Crystal  Functional  Remark  Result
glassy In2O3-ZnO-SiO2-Ga2O3 (32 mol% In2O3, 31.3 mol% SiO2 and 4.1 mol% Ga2O3, balance ZnO)  r²SCAN  a learned potential made the glass  static dielectric constant 12.0
glassy PbO/Nb2O5-doped TiO2 (8.3 mol% PbO and 3.6 mol% Nb2O5)  r²SCAN  a learned potential made the glass  static dielectric constant 35.0
glassy Si0.94La0.06O1.09N0.59  r²SCAN  a learned potential made the glass  static dielectric constant 6.46
amorphous In36Zn36Sn28 oxide  r²SCAN  a learned potential made the glass  static dielectric constant 14.8
glassy B0.37N0.31Si0.17H0.15 (mass density 2.636 g cm⁻³)  r2SCAN with HSE06's shift  a learned potential made the glass; this method failed a lab check: refractive index  refractive index at 633 nm 2.948
glassy S50Se41As9  r2SCAN+rVV10  a learned potential made the glass  density 3.120 g/cm³; Young's modulus 9.91 GPa; mean coordination 2.09; mean bond length 2.235 Å; formation energy 0.0780 eV/atom
glassy WO3-doped ZnO (20 mol% WO3)  r2SCAN with HSE06's shift  a learned potential made the glass  refractive index at 633 nm 2.001
melt-quenched amorphous Co66B28Ta6  r²SCAN  a learned potential made the glass  density 9.082 g/cm³; mean coordination 11.9; mean bond length 2.391 Å; formation energy -0.0450 eV/atom
glassy SiO1.53N0.31  r2SCAN with HSE06's shift  a learned potential made the glass  theoretical Tauc gap 6.05 eV; refractive index at 633 nm 1.552
glassy HfO1.13N0.58  r2SCAN+rVV10  a learned potential made the glass  density 10.05 g/cm³; Young's modulus 164 GPa; mean coordination of the cations 6.11; mean bond length 2.133 Å; formation energy -3.01 eV/atom
glassy Te31Sb30S24As15  r2SCAN with HSE06's shift  a learned potential made the glass  refractive index at 1550 nm 4.063
amorphous Si56B27K17 oxide  r²SCAN  a learned potential made the glass  static dielectric constant 4.97
glassy SiO2-TiO2-La2O3 (27.9 mol% TiO2 and 11.7 mol% La2O3, balance SiO2)  r²SCAN  a learned potential made the glass  static dielectric constant 12.0
glassy Ta0.4Si0.35Y0.25O1.04N0.69  r²SCAN  a learned potential made the glass  formation energy -2.323 eV/atom
glassy Te53Sb38Ga9  r2SCAN with HSE06's shift  a learned potential made the glass; this method failed a lab check: Tauc gap, between like materials  theoretical Tauc gap 0.636 eV
glassy ZnO-SiO2-WO3-Ga2O3 (30.8 mol% SiO2, 20.5 mol% WO3 and 2.6 mol% Ga2O3, balance ZnO)  r2SCAN with HSE06's shift  a learned potential made the glass  theoretical Tauc gap 4.49 eV; refractive index at 633 nm 1.776
glassy Si0.67Y0.25Al0.08O1.22N0.41  r²SCAN  a learned potential made the glass  static dielectric constant 8.38
glassy C95B5 (mass density 3.056 g cm⁻³)  r2SCAN+rVV10  a learned potential made the glass  Young's modulus 691 GPa; mean coordination 3.77; mean bond length 1.538 Å; formation energy 0.588 eV/atom; pressure 5.5 GPa
glassy SiO0.36N1.09  r²SCAN  a learned potential made the glass  static dielectric constant 7.36
glassy Ta2O5-Al2O3-WO3-ZrO2 (22.3 mol% Al2O3, 12.5 mol% WO3 and 8.9 mol% ZrO2, balance Ta2O5)  r²SCAN  a learned potential made the glass  static dielectric constant 16.2
amorphous Si58B42 oxide  r²SCAN  a learned potential made the glass  static dielectric constant 3.72
glassy Si0.61C0.27H0.12 (mass density 2.394 g cm⁻³)  r2SCAN with HSE06's shift  a learned potential made the glass; this method failed a lab check: refractive index  refractive index at 633 nm 3.444
glassy Te76Sb16Se8  r2SCAN+rVV10  a learned potential made the glass  density 5.808 g/cm³; Young's modulus 20.2 GPa; mean coordination 2.49; mean bond length 2.861 Å; formation energy 0.0546 eV/atom
glassy Si0.58Ca0.37Al0.05O0.74N0.58  r²SCAN  a learned potential made the glass  static dielectric constant 10.6
glassy Ge42Te32Sb26  r2SCAN with HSE06's shift  a learned potential made the glass  refractive index at 1550 nm 5.361
glassy SiO2-K2O-Na2O (19.5 mol% K2O and 10.4 mol% Na2O, balance SiO2)  r2SCAN with HSE06's shift  a learned potential made the glass  theoretical Tauc gap 5.46 eV; refractive index at 633 nm 1.490
glassy Al2O3-Y2O3-SiO2 (32.8 mol% Al2O3 and 29.1 mol% Y2O3, balance SiO2)  r²SCAN  a learned potential made the glass  formation energy -3.333 eV/atom
glassy Ta2O5-HfO2-La2O3-GeO2 (40.9 mol% HfO2, 9.1 mol% La2O3 and 7.6 mol% GeO2, balance Ta2O5)  r2SCAN+rVV10  a learned potential made the glass  density 7.801 g/cm³; Young's modulus 99.0 GPa; mean coordination of the cations 6.03; mean bond length 2.078 Å; formation energy -3.24 eV/atom
melt-quenched amorphous Co0.9Hf0.1  r²SCAN  a learned potential made the glass  density 9.916 g/cm³; mean coordination 12.5; mean bond length 2.564 Å; formation energy 0.0129 eV/atom
amorphous B45N35H20 at 2.505 g/cm³  r2SCAN+rVV10  a learned potential made the glass  Young's modulus 326 GPa; mean coordination 3.68; mean bond length 1.552 Å; formation energy -0.595 eV/atom; pressure 6.7 GPa
glassy ZnO-WO3-SiO2-GeO2 (20 mol% WO3, 19 mol% SiO2 and 11 mol% GeO2, balance ZnO)  r2SCAN+rVV10  a learned potential made the glass  density 5.079 g/cm³; Young's modulus 66.3 GPa; mean coordination of the cations 4.40; mean bond length 1.864 Å; formation energy -2.10 eV/atom
glassy Te39As33Se28  r2SCAN+rVV10  a learned potential made the glass  density 5.070 g/cm³; Young's modulus 17.7 GPa; mean coordination 2.37; mean bond length 2.575 Å; formation energy 0.0540 eV/atom